crystal  symmetry  case  functional  remark  result  experiment
tetragonal AlTlSe₂  I4/mcm, #140  -  HSE06  -  calculated least direct gap 1.02 eV; calculated band gap with spin-orbit coupling 0.79 eV  -
orthorhombic NiBa₂Si  Pbcm, #57  -  r²SCAN  -  calculated band gap 0.0 eV  -
monoclinic Nd₃DyB₄O₁₂  Pm, #6  -  r²SCAN  -  density 6.02 g/cm³; energy above competing phases 19 meV/atom  -
tetragonal AlScGeH  P4/nmm, #129  -  r²SCAN  -  volume 14 Å³/atom  -
rhombohedral PtRa₂  R3̄m, #166  wavelength: 633, thickness: 10  r2SCAN, from the optical spectrum  -  plasma energy of the free electrons 2.66 eV  -
monoclinic SrP₂  P2₁/c, #14  -  r²SCAN  -  mean mass of the heavier carrier 0.89 mₑ  -
tetragonal SnZrHf  I4/mmm, #139  -  r²SCAN  -  formation energy -0.4 eV/atom  -
tetragonal Cd₃Se₂Br₂  P4̄m2, #115  -  r2SCAN+rVV10  -  density-of-states mass of the electrons 0.19 mₑ; electron mass in the lightest direction 0.18 mₑ; electron mass in the heaviest direction 0.23 mₑ; electrons' distance to the next band at their edge 2.01 eV; density-of-states mass of the holes 2.30 mₑ; hole mass in the lightest direction 0.77 mₑ  -
L10 GaTi  -  -  r²SCAN  -  density 6.33 g/cm³; energy above competing phases -18 meV/atom; cohesive energy 4.29 eV/atom; states at Fermi level 0.61 per eV per atom  -
epsilon-Fe₂N  P3̄1m, #162  -  r²SCAN  the magnetic order is undecided  net magnetic moment 0.6 μB/atom  Fe2N (ζ, Pbcn): saturation moment per atom 0.033 μB (0 K)
Cs3NaO2  R-3m  -  HSE06  -  calculated least direct gap 2.18 eV  -
CrB-type SrSi  Cmcm  -  r2SCAN+rVV10  -  net magnetic moment 0.0 μB/atom  -
tetragonal Sn₂InLu  P4/mmm, #123  -  r2SCAN+rVV10, for the best-conducting or the mean polarisation  -  energy of the lowest plasmon for the best-conducting or the mean polarisation 13.80 eV  -
hexagonal LuGeF₇  P6₃/m, #176  -  HSE06  -  calculated least direct gap 8.27 eV  -
trigonal PdBaBr₆  P312, #149  -  rev-vdW-DF2  -  net magnetic moment 0.0 μB/atom  -
BiSeI  Pmmn  -  r2SCAN, of the electrons alone  -  birefringence 2.072; refractive index 3.585  -
Sr2(BH4)I3  Pm  -  LDA, static, by perturbation theory  -  powder's static d 2.17 pm/V; largest static d for like polarisations 3.16 pm/V  -
LiPdH  P-6m2  -  anisotropic Eliashberg theory in r2SCAN  -  superconducting temperature by anisotropic Eliashberg theory in r2SCAN 0.9 K  -
rhombohedral TaCsO₃  R3m, #160  -  DD-r2SCANH with spin-orbit coupling  -  calculated band gap 5.1 eV  -
orthorhombic In₃CuS₅  C222, #21  -  HSE06+D3  -  volume 23 Å³/atom  -
orthorhombic SnRuTh  Pnma, #62  -  r²SCAN  -  volume 23 Å³/atom  -
orthorhombic AuNaSe  Cmcm, #63  -  r²SCAN  -  formation energy -0.7 eV/atom  -
monoclinic Mo₂V₂O₁₁  C2, #5  -  r²SCAN  -  electronic permittivity 5.54  -
orthorhombic Ga₂InN₃  Cmc2₁, #36  -  HSE06  -  formation energy -0.3 eV/atom  -